At the r2SCAN+rVV10 level, amorphous Se0.66Ge0.22S0.07Te0.05 (remark: a learned potential made the glass; its conductivities tend to be high) shows a Cahill-Pohl minimum thermal conductivity at 300 K of 0.25 W/(m K), a Cahill-Pohl minimum thermal conductivity at high temperature of 0.25 W/(m K), a longitudinal speed of sound of 2.16 km/s and a transverse speed of sound of 1.17 km/s.
According to r2SCAN+rVV10, amorphous Hf0.49Zr0.29Al0.22O1.89 (remark: a learned potential made the glass) has a Cahill-Pohl minimum thermal conductivity at 300 K of 1.0 W/(m K), a Cahill-Pohl minimum thermal conductivity at high temperature of 1.2 W/(m K), a longitudinal speed of sound of 5.32 km/s and a transverse speed of sound of 2.78 km/s.
At the r2SCAN+rVV10 level, amorphous Sn50Si30Ge20 oxide (remark: a learned potential made the glass) shows a Cahill-Pohl minimum thermal conductivity at 300 K of 0.89 W/(m K), a Cahill-Pohl minimum thermal conductivity at high temperature of 0.99 W/(m K), a longitudinal speed of sound of 4.77 km/s and a transverse speed of sound of 2.62 km/s.
At the r2SCAN+rVV10 level, amorphous Ge0.59Ta0.31Zr0.05Te0.05O2.15 (remark: a learned potential made the glass) shows a Cahill-Pohl minimum thermal conductivity at 300 K of 0.73 W/(m K), a Cahill-Pohl minimum thermal conductivity at high temperature of 0.78 W/(m K), a longitudinal speed of sound of 3.85 km/s and a transverse speed of sound of 2.21 km/s.
At the r2SCAN+rVV10 level, a-Hf29.7Al5.8Zr3.1O35.6N25.8 (remark: a learned potential made the glass) shows a Cahill-Pohl minimum thermal conductivity at 300 K of 0.96 W/(m K), a Cahill-Pohl minimum thermal conductivity at high temperature of 1.1 W/(m K), a longitudinal speed of sound of 5.13 km/s and a transverse speed of sound of 2.62 km/s.
At the r2SCAN+rVV10 level, amorphous Si0.72Zr0.23P0.05O2.02 (remark: a learned potential made the glass) shows a Cahill-Pohl minimum thermal conductivity at 300 K of 0.94 W/(m K), a Cahill-Pohl minimum thermal conductivity at high temperature of 1.0 W/(m K), a longitudinal speed of sound of 5.25 km/s and a transverse speed of sound of 3.06 km/s.
According to r2SCAN+rVV10, amorphous Ge0.33Ti0.27Si0.24Ta0.16O2.08 (remark: a learned potential made the glass) has a Cahill-Pohl minimum thermal conductivity at 300 K of 0.76 W/(m K), a Cahill-Pohl minimum thermal conductivity at high temperature of 0.81 W/(m K), a longitudinal speed of sound of 3.97 km/s and a transverse speed of sound of 2.40 km/s.
According to r2SCAN+rVV10, amorphous silicon-carbon (44 at.% Si and 56 at.% C, 2.352 g/cc) (remark: a learned potential made the glass) has a Cahill-Pohl minimum thermal conductivity at 300 K of 1.5 W/(m K), a Cahill-Pohl minimum thermal conductivity at high temperature of 2.2 W/(m K), a longitudinal speed of sound of 9.68 km/s and a transverse speed of sound of 6.13 km/s.
At the r2SCAN+rVV10 level, amorphous Zn0.68Ge0.19In0.13O1.26 (remark: a learned potential made the glass) shows a Cahill-Pohl minimum thermal conductivity at 300 K of 0.92 W/(m K), a Cahill-Pohl minimum thermal conductivity at high temperature of 1.0 W/(m K), a longitudinal speed of sound of 4.93 km/s and a transverse speed of sound of 2.47 km/s.
At the r2SCAN+rVV10 level, amorphous La0.8Ti0.2Ox (remark: a learned potential made the glass) shows a Cahill-Pohl minimum thermal conductivity at 300 K of 0.75 W/(m K), a Cahill-Pohl minimum thermal conductivity at high temperature of 0.81 W/(m K), a longitudinal speed of sound of 4.64 km/s and a transverse speed of sound of 2.30 km/s.
According to r2SCAN+rVV10, amorphous aluminum silicon oxynitride (Al0.88Si0.12O1.213N0.231) (remark: a learned potential made the glass) has a Cahill-Pohl minimum thermal conductivity at 300 K of 1.4 W/(m K), a Cahill-Pohl minimum thermal conductivity at high temperature of 2.0 W/(m K), a longitudinal speed of sound of 8.38 km/s and a transverse speed of sound of 4.58 km/s.
At the r2SCAN+rVV10 level, amorphous Se0.79Ge0.21 (remark: a learned potential made the glass; its conductivities tend to be high) shows a Cahill-Pohl minimum thermal conductivity at 300 K of 0.24 W/(m K), a Cahill-Pohl minimum thermal conductivity at high temperature of 0.24 W/(m K), a longitudinal speed of sound of 2.06 km/s and a transverse speed of sound of 1.13 km/s.
At the r2SCAN+rVV10 level, amorphous Nb0.51Ti0.27La0.22O2.15 (remark: a learned potential made the glass) shows a Cahill-Pohl minimum thermal conductivity at 300 K of 0.90 W/(m K), a Cahill-Pohl minimum thermal conductivity at high temperature of 1.0 W/(m K), a longitudinal speed of sound of 5.02 km/s and a transverse speed of sound of 2.61 km/s.
At the r2SCAN+rVV10 level, amorphous S0.74Ga0.26 (remark: a learned potential made the glass; its conductivities tend to be high) shows a Cahill-Pohl minimum thermal conductivity at 300 K of 0.42 W/(m K), a Cahill-Pohl minimum thermal conductivity at high temperature of 0.43 W/(m K), a longitudinal speed of sound of 3.06 km/s and a transverse speed of sound of 1.74 km/s.
At the r2SCAN+rVV10 level, amorphous Hf60Al20Zr14Si6 oxide (remark: a learned potential made the glass) shows a Cahill-Pohl minimum thermal conductivity at 300 K of 0.99 W/(m K), a Cahill-Pohl minimum thermal conductivity at high temperature of 1.1 W/(m K), a longitudinal speed of sound of 5.13 km/s and a transverse speed of sound of 2.72 km/s.
According to r2SCAN+rVV10, amorphous Al0.42Mg0.24Hf0.22Y0.12O1.49 (remark: a learned potential made the glass) has a Cahill-Pohl minimum thermal conductivity at 300 K of 1.2 W/(m K), a Cahill-Pohl minimum thermal conductivity at high temperature of 1.4 W/(m K), a longitudinal speed of sound of 6.08 km/s and a transverse speed of sound of 3.30 km/s.
At the r2SCAN+rVV10 level, amorphous zinc tin indium oxide (Sn/(Zn+Sn+In) = 0.22, In/(Zn+Sn+In) = 0.05) (remark: a learned potential made the glass) shows a Cahill-Pohl minimum thermal conductivity at 300 K of 0.94 W/(m K), a Cahill-Pohl minimum thermal conductivity at high temperature of 1.1 W/(m K), a longitudinal speed of sound of 5.14 km/s and a transverse speed of sound of 2.53 km/s.
At the r2SCAN+rVV10 level, amorphous Sb23As17P9Se51 (remark: a learned potential made the glass; its conductivities tend to be high) shows a Cahill-Pohl minimum thermal conductivity at 300 K of 0.29 W/(m K), a Cahill-Pohl minimum thermal conductivity at high temperature of 0.29 W/(m K), a longitudinal speed of sound of 2.37 km/s and a transverse speed of sound of 1.28 km/s.
At the r2SCAN+rVV10 level, amorphous Si0.37Sr0.37Al0.26O1.5 (remark: a learned potential made the glass) shows a Cahill-Pohl minimum thermal conductivity at 300 K of 0.92 W/(m K), a Cahill-Pohl minimum thermal conductivity at high temperature of 1.0 W/(m K), a longitudinal speed of sound of 5.19 km/s and a transverse speed of sound of 2.87 km/s.
At the r2SCAN+rVV10 level, a-Si-B-P-O (cation ratio Si:B:P = 52:29:19) (remark: a learned potential made the glass) shows a Cahill-Pohl minimum thermal conductivity at 300 K of 1.0 W/(m K), a Cahill-Pohl minimum thermal conductivity at high temperature of 1.1 W/(m K), a longitudinal speed of sound of 5.30 km/s and a transverse speed of sound of 3.19 km/s.
At the r2SCAN+rVV10 level, amorphous Ga39Zn39In22 oxide (remark: a learned potential made the glass) shows a Cahill-Pohl minimum thermal conductivity at 300 K of 0.93 W/(m K), a Cahill-Pohl minimum thermal conductivity at high temperature of 1.0 W/(m K), a longitudinal speed of sound of 5.01 km/s and a transverse speed of sound of 2.52 km/s.
At the r2SCAN+rVV10 level, amorphous Ta0.93Si0.07Ox (remark: a learned potential made the glass) shows a Cahill-Pohl minimum thermal conductivity at 300 K of 0.73 W/(m K), a Cahill-Pohl minimum thermal conductivity at high temperature of 0.78 W/(m K), a longitudinal speed of sound of 3.81 km/s and a transverse speed of sound of 2.20 km/s.
At the r2SCAN+rVV10 level, amorphous Hf92Al8 oxynitride with 27% N (remark: a learned potential made the glass) shows a Cahill-Pohl minimum thermal conductivity at 300 K of 0.90 W/(m K), a Cahill-Pohl minimum thermal conductivity at high temperature of 1.0 W/(m K), a longitudinal speed of sound of 4.74 km/s and a transverse speed of sound of 2.44 km/s.
According to r2SCAN+rVV10, amorphous hafnium aluminum oxynitride (Hf0.85Al0.15O1.353N0.382) (remark: a learned potential made the glass) has a Cahill-Pohl minimum thermal conductivity at 300 K of 0.95 W/(m K), a Cahill-Pohl minimum thermal conductivity at high temperature of 1.1 W/(m K), a longitudinal speed of sound of 4.97 km/s and a transverse speed of sound of 2.61 km/s.